CsSeO2F (P21/m); r2SCAN+rVV10; hole mass (at 26° from [101]) 3.2 m_e; hole mass (at 2° from [10−1]) 4.7 m_e; hole mass (along b) 8.5 m_e
strontium aluminum arsenide Sr₃AlAs₃ (Cmce); r2SCAN+rVV10; hole mass (along c) 0.58 m_e; hole mass (along b) 1.5 m_e; hole mass (along a) 2.6 m_e
Pd₄PtAgAu₂ intermetallic (P4/mmm); r2SCAN; nearest neighbours (Pd–Au) 2.79 Å; nearest neighbours (Pd–Pt) 2.79 Å; nearest neighbours (Ag–Au) 2.83 Å
TlUGeO₅ (C2/c); r2SCAN+U; sizes of spin moments (with spin-orbit coupling, U) 0.83 μB
hafnium zirconium palladium antimonide Hf₂ZrPd₄Sb₄ (I-42m); r2SCAN; field gradient Vzz (Hf) -1.32 ×10²¹ V/m²; field gradient's asymmetry (Hf) 0.00; quadrupole coupling size (Hf) 108 MHz; highest NQR line (Hf) 23.1 MHz; field gradient Vzz (Zr) -1.83 ×10²¹ V/m²; field gradient's asymmetry (Zr) 0.00
Zr₈Pt₃Ag intermetallic (P4/mmm); r2SCAN; permittivity at 633 nm (ε1) -3.8; permittivity at 633 nm (ε2) 29
La₃PdPt₂In₃ intermetallic (P-62m); r2SCAN; volume 24 Å³ per atom
thallium silver vanadium selenide TlAg₃VSe₄ (P-43m); r2SCAN+rVV10; nearest neighbours (V–Se) 2.39 Å; nearest neighbours (Ag–Se) 2.64 Å; nearest neighbours (Tl–Se) 3.07 Å